First-principles data

| Formula | Space group | Theory | Result |
|---|---|---|---|
| PtSi₃As₂ | P1 | r2SCAN meta-GGA | bulk over shear modulus 1.51; longitudinal sound speed 5.88 km/s; transverse sound speed 3.49 km/s; mean sound speed 3.86 km/s; Debye temperature 434 K; minimum lattice thermal conductivity 1.0 W/(m K) |
| C₁₀H₂₄CoN₂O₁₆S₂ | P1̄ | r2SCAN+U+rVV10 | net moment 0.05 μB per atom |
| Cs2SrI4 | C2/m | r2SCAN+rVV10 shifted to the HSE06 gap | refractive index at 589 nm (at 11° from a) 1.86; refractive index at 589 nm (along b) 1.87; refractive index at 589 nm (at 36° from c) 1.88 |
| La₆AuIn | I4/mmm | r2SCAN meta-GGA | energy of formation -0.34 eV per atom |